Calculated properties

CaSi contact on CdS(101̄0) by r2SCAN with HSE06 band edges (remark: this method failed a lab check: a barrier's change between two contacts on one III–V crystal; this method failed a lab check: a barrier's change between two nitrides or other such compounds on Si or Ge) -> Schottky barrier Φn -0.16 eV, Schottky barrier Φp 2.33 eV
Zr₅Si₃ contact on Si(001), with segregated Li by DFT (r2SCAN) -> interface energy 0.84 J/m^2
RuAl(110)–monolayer MoSi₂N₄ interface by r2SCAN+rVV10 with HSE06 band edges (remark: this method failed a lab check: a barrier's change between two contacts, against spectra) -> Schottky barrier Φn 0.624 eV, Schottky barrier Φp 1.753 eV
Cu(001) on Pd2Si(0001) (Fe2P structure) by r2SCAN+rVV10 -> ideal work of separation (W_sep) 2.89 J/m^2, work of adhesion (capped at twice the metal surface energy) 2.89 J/m^2, equilibrium wetting angle θeq 64 degrees, interface spacing 1.78 Å
RhGa contact on H-terminated diamond(001) by DFT (r2SCAN) -> interface energy 1.46 J/m^2
Ru2Si on GaN(000-1) by r2SCAN with HSE06 band edges (remark: this method failed its lab check) -> Schottky barrier Φn 0.72 eV, Schottky barrier Φp 2.43 eV
interfacial aluminum impurity on silicon lattice sites, Sc₃Si₅(112̄0) on Si(001), at a coverage of 1.12 × 10¹⁴ atoms cm⁻² by DFT (r2SCAN) (remark: a nearly equal site gives another shift; an idealized interface; this method failed its lab check) -> ΔΦBn (doped − undoped) 0.13 eV
a-HfO₂ with a MoTi overlayer by DFT (r2SCAN) (remark: a learned potential made the glass) -> vacuum work function of the separated metal slab 3.705 eV, unrelaxed W_sep 3.559 J/m^2
AlGaN₂(110)/Fe(110) by r2SCAN+rVV10 (remark: an idealized interface; this method failed its lab check) -> relaxed-ion inverse interface capacitance -1.3 m²/F, extra SiO₂-equivalent thickness with electronic and lattice screening -0.4 Å
a-HfO₂ with a crystalline CdTi overlayer, with 2 interfacial O atoms per nm² by DFT (r2SCAN) (remark: a learned potential made the glass; this method failed its lab check) -> effective workfunction Φ_eff 3.790 eV
Sr₃SnO(110)/Ge₂ON₂(110) by r2SCAN+rVV10 -> shortest distance across the interface 2.50 Å, dipole-induced potential shift at the interface -2.96 eV
CuGaSe₂(101)/AgGaS₂(101) stack by r2SCAN+rVV10 with dielectric-dependent hybrid r2SCAN band edges (remark: not checked against measurements) -> valence band offset (CuGaSe₂ relative to AgGaS₂) 1.11 eV, conduction band offset (CuGaSe₂ relative to AgGaS₂) -0.22 eV
Fm-3m Ag(100) on P4/mmm TaRu(101) by r2SCAN+rVV10 -> separation work 2.83 J/m^2, shortest distance across the interface 2.68 Å, work function difference (Ag minus TaRu) -0.39 eV
a-Al₀.₈Lu₀.₂O₁.₅/Si insulator-semiconductor interface by dielectric-dependent PBE0 (remark: a learned potential made the glass; this method failed its lab check) -> computed insulator bandgap Eg 6.896 eV
a-HfO₂ with a crystalline Ta₃MoN₄ overlayer, with 4.5 interfacial O atoms per nm² by DFT (r2SCAN) (remark: a learned potential made the glass; this method failed its lab check) -> effective workfunction Φ_eff 4.576 eV
CoSi(110) on a tetragonal HfO₂(100) substrate by r2SCAN+rVV10 with HSE06 band edges (remark: this method failed a lab check: a barrier's change between two metals on one substrate) -> Schottky barrier Φn 1.99 eV, Schottky barrier Φp 4.32 eV
NbP(101)/CaP(101̄0) by r2SCAN+rVV10 -> shortest distance across the interface 2.17 Å, dipole-induced potential shift at the interface 1.99 eV
amorphous SiO2/largely crystalline HfO2 with an oxide layer of 75% Lu and 25% Nb by DFT (r2SCAN) (remark: a learned potential made the glass) -> threshold voltage shift -0.088 V, increase in stack thickness 2.708 Å, energy per cation relative to the crystalline oxide 0.085 eV
La₀.₅Bi₀.₅ScO₃/Ba₀.₅Pb₀.₅Zr₀.₅Sn₀.₅O₃ heterojunction, (001) orientation, at the in-plane lattice constant of Ba₀.₅Pb₀.₅Zr₀.₅Sn₀.₅O₃ by a dielectric-dependent hybrid + spin-orbit coupling -> valence band offset (La₀.₅Bi₀.₅ScO₃ relative to Ba₀.₅Pb₀.₅Zr₀.₅Sn₀.₅O₃) 0.728 eV, computed energy gap of La₀.₅Bi₀.₅ScO₃ 3.858 eV, computed energy gap of Ba₀.₅Pb₀.₅Zr₀.₅Sn₀.₅O₃ 4.588 eV
ErSi contact on Si(001), with segregated Pd by DFT (r2SCAN) -> interface energy 0.69 J/m^2
Ni(001) on an AlF₃(011̄2) substrate by r2SCAN+rVV10 with HSE06 band edges -> Schottky barrier Φn 2.42 eV
ScRh contact on α-Ga₂O₃(0001) by DFT (r2SCAN) -> interface energy -2.00 J/m^2
CuAl(001) on a perovskite CaSnO₃(010) substrate by r2SCAN+rVV10 with HSE06 band edges (remark: this method failed a lab check: a barrier's change between two metals on one substrate) -> Schottky barrier Φn 0.71 eV, Schottky barrier Φp 3.49 eV
I-4 Ti3Ge(110) on P63mc AlN(10-10) by r2SCAN+rVV10 -> shortest distance across the interface 2.01 Å, dipole-induced potential shift at the interface 0.43 eV